Formula  Space group  System  Method  Unit-cell edge length a [Å]  Length of lattice vector b [Å]  Cell length c [Å]  Density ρ [g/cm3]  ⟨d_NN⟩ [Å]  Shortest bond length from Hf to its first coordination sphere [Å]
ordered Hf₀.₅Zr₀.₅S₂  C2/m, No. 12  (100)-plane biaxial strain: -0.5%  PBE+D3(BJ)  13.07  3.599  6.231  5.128  2.535  2.531